amorphous phase of InGaZnO4 (3 K/ps quench), O atom (bonded to 1 In, 1 Ga and 1 Zn; 3.51 Å from the defect) at interstitial H (charge -1; as H on metal; nearest metals Zn at 1.6 Å, Zn at 1.8 Å, Ga at 3.0 Å, Zn at 3.4 Å and Zn at 3.4 Å) by r²SCAN (remark: not checked against measurements; a learned potential made the glass; usually not the lowest form at this charge; includes a lasting rearrangement of the glass; without the cell's charged background, about 0.2 eV higher per unit of positive charge; with the core hole its sign may differ) => initial-state O 1s binding-energy shift (relative to its element's mean in the defect-free film) 0.10 eV, initial-state O 1s binding-energy shift (relative to the same atom without the defect) 0.10 eV